Calculated properties

We ran r²SCAN ΔSCF on r²SCAN+rVV10 geometries on a C atom (bonded to 2 H and O, and to Ir of the surface) of intact adsorbed HCHO on (2×2)-O_fcc/Ir(111) at θ_O = 0.25 (θ = 0.98 nm⁻²) (remark: not checked against measurements; at best metastable, as a reacted form is lower) and found that its vacuum-referenced C 1s BE shift (adsorbate-free substrate's work function added) from the gas-phase HCHO value for C with bonds to 2 H and O is -4.68 eV, its initial-state part of the C 1s shift (relative to C bonded to 2 H and O in gaseous HCHO, after adding the adsorbate-free surface's work function) is -0.23 eV and its final-state (screening) part of the C 1s shift (relative to C bonded to 2 H and O in gaseous HCHO, after adding the adsorbate-free surface's work function) is -4.45 eV.
When As on N's site next to Ca on Ga's site in wurtzite GaN (P63mc) (charge +2, spin 1/2, about C1 symmetry, nucleus: As with 1 N at 1.88 Å and 2 Ga at 2.36 to 2.38 Å, part of the defect and with the most spin) is calculated with r²SCAN on HSE06 geometries, the C_Q(⁷⁵As) is -213 MHz and the Voronoi spin population of the atom is 0.398 electrons.
We ran HISS on a carbon substitutional paired with chlorine at an interstitial site (C_Si–Cl_i) in diamond cubic elemental silicon (Fd-3m, cubic) (net magnetization 0 μB (q = +1), 1 μB (q = 0)) (remark: such values missed their lab check) and found that its lattice relaxation energy in charge state +1, starting from the relaxed structure of charge state 0 is 0.27 eV, its Huang–Rhys factor on the q = +1 potential energy surface, starting from the q = 0 structure is 9.6, its effective vibrational energy ħΩ of the charge +1 state along the +1/0 configuration coordinate is 28 meV, its effective vibrational energy ħΩ of the charge 0 state along the +1/0 configuration coordinate is 23 meV and its PL band width W(0 K) for hole capture by the 0 state is 0.20 eV.
We ran r2SCAN on an O atom (bonded to 2 In, 1 Ga and 1 Zn; 2.15 Å from the defect) at an O vacancy (charge 0; the missing O was bonded to 1 In, 1 Ga and 1 Zn; nearest metals Zn at 2.1 Å, In at 2.3 Å, Ga at 2.5 Å, Ga at 2.6 Å and Zn at 3.2 Å) in amorphous In-Ga-Zn oxide (In:Ga:Zn = 3:2:1) (remark: such values missed their lab check; a learned potential made the glass) and found that its ¹⁷O QCC (C_Q) is 1.91 MHz and its EFG tensor asymmetry is 0.86.
We ran r2SCAN on an O atom (bonded to 3 Ga and 1 Zn; 2.51 Å from the defect) at an O vacancy (charge 0; the missing O was bonded to 3 Ga and 1 Zn; nearest metals Ga at 1.6 Å, Ga at 1.8 Å, Ga at 2.1 Å, Zn at 2.7 Å and Ga at 3.5 Å) in amorphous Ga-Zn oxide (Ga:Zn = 5:1) (remark: such values missed their lab check; a learned potential made the glass) and found that its ¹⁷O QCC (C_Q) is 1.80 MHz and its EFG tensor asymmetry is 0.49.
When Be on Al's site next to Si on Al's site in zinc-blende AlAs (F-43m) (charge 0, Cs symmetry, local vibrational mode: the 3rd highest of 3) is calculated with PBEsol at r²SCAN's lattice (remark: may lie within the host's longitudinal optical band), the harmonic vibrational frequency (64-site supercell, single k-point) is 421 cm-1.
We ran ωB97X-D3(BJ) on the gas-phase silylation reaction Ti(CH3)Cl3 + SiH2Cl2 → Ti(SiHCl2)(CH3)Cl2 + HCl and found that its entropy of activation at 298 K with respect to the free reactants (singlet channel, 1 bar standard state) is -172.4 J/(mol K) and its ZPVE term in the enthalpy barrier for the singlet channel with respect to infinitely separated reactants is -1.3 kJ mol⁻¹.
We ran binary-encounter-Bethe (BEB) theory on G0W0 levels//ωB97X-D3(BJ) on gaseous Se(SiMe3)Cl (name: chloro(trimethylsilyl)selenium) (remark: not checked against measurements) and found that its total electron ionization cross section at 70 eV is 21.1 Å², its total electron ionization cross section at 100 eV is 19.9 Å², its total electron ionization cross section at 200 eV is 15.1 Å², its total electron ionization cross section at 500 eV is 8.54 Å² and its total electron ionization cross section at 1000 eV is 5.10 Å².
We ran rev-vdW-DF2 on an ordered monolayer of the sulfonic acid C10H5F17O3S (R-SO3H → RSO3* + ½ H2, R = 1H,1H,2H,2H-perfluorodecyl) on unmodified platinum (111) (3.75 molecules per square nanometre, with 1 in the computational cell) (remark: not checked against measurements) and found that its bare-substrate work function is 5.99 eV.
We ran PBEsol on HSE06 geometries on a nitrogen-for-oxygen substitution paired with a tin-for-gallium substitution (N_O–Sn_Ga) in beta-gallia (charge state +1, S = 1/2, at the Ga site coordinated by 6 O (average distance 2.00 Å) and the O site coordinated by 3 Ga (average distance 1.87 Å), approximately Cs symmetry) and found that its spin population summed over all Ga atoms is 0.00 electrons, its spin population summed over all N atoms is 0.78 electrons, its spin population summed over all O atoms is 0.23 electrons and its spin population summed over all Sn atoms is 0.00 electrons.
We ran rev-vdW-DF2 on the reaction 5 Ni(Me-amd)2(g) + 7/2 Al(CH3)3(g) → Ni5Al3(s) + 1/2 Al(Me-amd)(CH3)2(g) + 19/2 CH3CHNCH3(g) + 19/2 HCN(g) + 19/2 CH4(g) (Me-amd: N,N'-dimethylacetamidinate) (remark: this method missed its lab check, putting depositions too far uphill) and found that its reaction energy (electronic) is 1.86 eV, its ΔG at 200 °C with each gas at 1 bar is -13.00 eV, its ΔG at 300 °C with each gas at 1 bar is -15.79 eV and its ΔG at 400 °C with each gas at 1 bar is -18.54 eV.
We ran LAK on r²SCAN geometries on an O atom (bonded to 2 Ga and 1 Zn; 3.11 Å from the defect) at an O vacancy with one H 2.2 Å away (charge -1; as H on metal; the missing O was bonded to 2 Ga and 1 Zn; the metals nearest to the vacant site are Ga at 1.6 Å, Zn at 1.7 Å, Ga at 2.7 Å, Zn at 3.1 Å and Zn at 3.2 Å) in amorphous mixed oxide of indium, gallium and zinc in the atomic proportions 1:1:2 (remark: such values missed their lab check; a learned potential made the glass; metals trap two of the electrons, and in HSE06 such forms are almost never as stable as charge +1; includes a lasting rearrangement of the glass) and found that its ¹⁷O QCC (C_Q) is 3.86 MHz.